{"formula": "hydrogenated amorphous silicon carbonitride (SiCN:H) with 21% H (modelled as Si46N32C26H28)", "case": "reaction Si-H + H2O → Si-OH + H2 of one molecule with one Si-H bond, at one 1.49 Å bond picked for a low transition state and for a low product, with the attacked Si bonded to 1 H and 3 N, and the leaving H to 1 Si, in the product", "xc": "r2SCAN+rVV10", "remark": "the glass is a bond-switching model", "Si···O separation of the attacked centre and the guest molecule's O [Å]": 1.64}